compound & symmetry & theory & remark & heat of formation [eV/atom] & observed \\
\hline
D022 TaAl3 & I4/mmm & r2SCAN & - & -0.37 & formation enthalpy -95.3 kJ/mol, or -0.247 eV/atom (298 K, Knudsen effusion mass spectrometry) \\
S6Ta3W & No. 146 & r2SCAN & doubtful: it includes the strain energy of another functional's geometry & -0.91 & - \\
BaHg4Sr2 & No. 71 & PET-OMat-S (machine-learned potential) & - & -0.51 & - \\
CdO4PbZn & No. 10 & PBEsol & - & -1.09 & - \\
Y4BiS3 & I4/mmm & r2SCAN & - & -1.88 & - \\
ordered Hg0.5Cd0.5S0.25Te0.75 & No. 47 & MS2 & doubtful: it includes the strain energy of another functional's geometry & -0.18 & - \\
IrLaLu5Se2 & No. 38 & N12 & doubtful: it includes the strain energy of another functional's geometry & -0.77 & - \\
Cu5PtTi4 & No. 156 & GAM & doubtful: it includes the strain energy of another functional's geometry & 0.11 & - \\
CaYB2S6 & R-3 & SevenNet-0 (machine-learned potential) & - & -1.07 & - \\
Rb2NaLaF6 & I4/m & r2SCAN & - & -3.50 & - \\
WRu & Pmma & r2SCAN & - & 0.10 & - \\
ordered Al2Sn0.5Si0.5Te & No. 82 & PBEsol & - & -0.07 & - \\
As2SeW2 & No. 166 & r2SCAN+D3(BJ) & - & 0.33 & - \\
Ni3Se2Tl2 & No. 166 & rev-vdW-DF2 & - & -0.20 & - \\
PbSe4Sn2Zn & No. 99 & HSE06 & doubtful: it includes the strain energy of another functional's geometry & -0.42 & - \\
ordered In0.8Al0.2As0.2Sb0.8 & No. 160 & r2SCAN & - & -0.27 & - \\
Au3C6CoKN6 & No. 149 & vdW-DF2 & doubtful: the run may have ended in a false, metastable or unconverged electronic or spin state & -0.07 & - \\
F6TaTl & No. 166 & HSE06 & - & -3.06 & - \\
Co3Sn2Ti2 & No. 160 & BEEF-vdW & doubtful: it includes the strain energy of another functional's geometry & -0.34 & - \\
Fe3MnNi8 & C2/m & PBEsol & - & -0.04 & - \\
ordered In0.6Al0.4P & No. 166 & PBEsol & - & -0.14 & - \\
MoPtSe6V & No. 8 & OFR2 & doubtful: it includes the strain energy of another functional's geometry & -0.58 & - \\
AsIn3PSb & No. 6 & PET-MAD-S 1.6+D3(BJ) (machine-learned potential) & - & -0.28 & - \\
AlIn2Sb4Y & No. 139 & LAK & doubtful: it includes the strain energy of another functional's geometry & -0.14 & - \\